Computed values

According to PBE0-D3(BJ)//ωB97X-D3(BJ), gaseous RuO2(OH) (name: hydroxodioxoruthenium) (remark: not checked against measurements) has an adiabatic IP of 10.08 eV, a VEA of 2.35 eV, an adiabatic electron affinity EA_ad of 2.72 eV and a vertical photodetachment energy of the anion of 2.94 eV.
At the r2SCAN-D4//ωB97X-D3(BJ) level, gaseous MnO2 (name: manganese dioxide) (remark: not checked against measurements; the double hybrid and the other functionals disagree; a ground state's spin is unsure) shows an adiabatic IP of 10.10 eV.